DFT results

amorphous In-Zn oxide (In:Zn = 5:1), In atom (bonded to 5 O; 3.64 Å from the defect) at an O vacancy (charge +2; the missing O was bonded to 2 In and 1 Zn; nearest metals Zn at 2.3 Å, In at 2.3 Å, In at 2.5 Å, Zn at 3.0 Å and Zn at 3.1 Å) by HSE06 on r2SCAN geometries (remark: such values missed their lab check, which had only other elements; a learned potential made the glass; the sign means little, as η is near 1) -> indium-115 quadrupolar coupling C_Q 160 MHz